Simulation summary

3C-silicon carbide, K incorporated on the C sublattice; r2SCAN with HSE06 band edges (remark: an unsure finite-size correction); transition level (4+/3+) above Ev: 0.59 eV; transition level (4+/3+) below Ec: 1.64 eV; triple donor level (3+/2+) above Ev: 1.30 eV; triple donor level (3+/2+) below Ec: 0.93 eV
MgO (magnesium oxide) (Fm-3m, cubic), Pt in an interstitial position; r2SCAN with HSE06 band edges (remark: a lower state may be missing; spin-orbit coupling matters here, and is left out; less sure for a partly filled d or f shell; an unsure finite-size correction; the host's gap may be too narrow); double donor level (2+/1+) above Ev: 2.46 eV; double donor level (2+/1+) below Ec: 4.08 eV
monoclinic hafnium oxide, Tc incorporated on the Hf sublattice, overall spin moment 2 μB when the defect charge is +1, 3 μB when it is 0; HISS (remark: this method missed its lab check); donor level (1+/0) above Ev: 2.13 eV; donor level (1+/0) below Ec: 4.44 eV
Se interstitial defect inside an unsupported 2H-WSe2 monolayer with 2% in-plane biaxial compressive strain; r2SCAN+rVV10 + SOC (remark: the same atoms are lower as another defect; such values missed their lab check); double donor level (2+/1+) above Ev: -0.48 eV; double donor level (2+/1+) below Ec: 1.90 eV; (+2/+1) transition level referenced to vacuum: -5.50 eV; donor level (1+/0) above Ev: 0.40 eV; donor level (1+/0) below Ec: 1.02 eV; (+1/0) transition level referenced to vacuum: -4.62 eV
ZB indium arsenide, O incorporated on the As sublattice; HSE06 + a hydrogenic model with r2SCAN's band mass (remark: spin-orbit coupling matters here, and is left out; this method missed its lab check); donor level (1+/0) above Ev: 0.43 eV; donor level (1+/0) below Ec: 0.00 eV
cristobalite-like germanium diselenide (I-42d, tetragonal), Zr incorporated on the Ge sublattice; r2SCAN+rVV10 with HSE06 band edges (remark: less sure for a partly filled d or f shell); transition level (0/2-) above Ev: 1.73 eV; transition level (0/2-) below Ec: 0.65 eV
rutile SnO2 (P42/mnm), interstitial Pt; DD-RSH-CAM + a hydrogenic model with r2SCAN's band mass (remark: a lower state may be missing; spin-orbit coupling matters here, and is left out; less sure for a partly filled d or f shell; the host's gap may be too wide; this method missed its lab check); double donor level (2+/1+) above Ev: 4.04 eV; double donor level (2+/1+) below Ec: 0.10 eV; donor level (1+/0) above Ev: 4.12 eV; donor level (1+/0) below Ec: 0.03 eV
an extra Ru atom in organosilicate glass (SiCOH) with one methyl group to each Si, mean over cells' lowest sites; DD-PBE0 on r2SCAN geometries (remark: not checked against measurements; the glass is a bond-switching model; this method may prefer other sites); double donor level (2+/1+) above Ev: 3.39 eV; donor level (1+/0) above Ev: 5.04 eV